{"compound": "monoclinic ordered In₀.₂₅Al₀.₇₅N", "space_group": "P2₁", "method": "r2SCAN", "density [g/cm³]": 4.54, "energy above competing phases [meV/atom]": 19, "cohesive energy [eV/atom]": 5.27}
{"compound": "AuGaZrO4", "space_group": "P-1", "method": "r2SCAN", "density [g/cm³]": 6.83, "energy above competing phases [meV/atom]": 119, "cohesive energy [eV/atom]": 5.58}
{"compound": "trigonal Mn₃Fe₃Sc₄Cr₂O₁₈", "space_group": "P31m", "method": "r2SCAN+U", "density [g/cm³]": 4.61}
{"compound": "trigonal RhZrTe₄", "space_group": "P-3m1", "method": "r2SCAN+rVV10", "density [g/cm³]": 7.13, "energy above competing phases [meV/atom]": 23, "cohesive energy [eV/atom]": 4.38, "states at Fermi level [per eV per atom]": 0.37}